Simulation summary

Calculations on the (110) face of tetragonal intermetallic Ir₂ZnGa in P4/mmm, #123 (film thickness 10.6 Å) with HISS (remark: doubtful: it includes the strain energy of another functional's geometry) yield a surface energy γ of 2.24 J/m^2.
Calculations on the (110) surface of Au3In3Sn2 in Pmm2 (7.1 Å film) with HSE06 (remark: doubtful: it includes the strain energy of another functional's geometry) yield a surface energy γ of 0.43 J/m^2.
With LDA, we obtain for the (112̄0) face of rhombohedral Pb₂SeTe in R3m, #160 (film thickness 8.7 Å) a surface energy γ of 0.40 J/m^2.
With PET-MAD-S 1.6 (machine-learned potential), we obtain for the (001) surface of SrMg2Pt in Cmcm (8.1 Å film) a surface energy γ of 0.72 J/m^2.
With PET-MAD-S 1.6 (machine-learned potential), we obtain for the (112̄0) face of rhombohedral Ba₄SSe₃ in R3̄m, #166 (film thickness 11.5 Å) a surface energy γ of 0.73 J/m^2.
Calculations on the (100) face of monoclinic InGa₂Al₃P₆ (indium gallium aluminum phosphide) in C2, #5 (film thickness 17.6 Å) with WC (remark: doubtful: it includes the strain energy of another functional's geometry) yield a surface energy γ of 0.91 J/m^2.
Calculations on the (010) surface of Ca2Pt2In in C2/c (11.3 Å film) with MACE-MPA-0 (machine-learned potential) yield a surface energy γ of 0.78 J/m^2.
Calculations on the (001) face of tetragonal intermetallic FeCu₈ in I4/mmm, #139 (film thickness 3.5 Å) with PBEsol (remark: not the ground state) yield a surface energy γ of 1.90 J/m^2.
With LDA, we obtain for the (112̄0) face of trigonal NiAuSnSb (nickel gold tin antimonide) in P3m1, #156 (film thickness 6.2 Å) (remark: doubtful: it includes the strain energy of another functional's geometry) a surface energy γ of 1.21 J/m^2.
With PET-OMAD-S (machine-learned potential), we obtain for the (112̄0) face of rhombohedral intermetallic MgLaSc₂Pd₄ in R3̄m, #166 (film thickness 4.6 Å) a surface energy γ of 1.07 J/m^2.
With PET-OMAD-S (machine-learned potential), we obtain for the (010) face of triclinic intermetallic La₈CuSn₂ in P1̄, #2 (film thickness 6.4 Å) a surface energy γ of 0.69 J/m^2.
With PBEsol, we obtain for the (101) face of tetragonal intermetallic IrNi₅Zn₄ in P4/mmm, #123 (film thickness 10.4 Å) a surface energy γ of 2.22 J/m^2.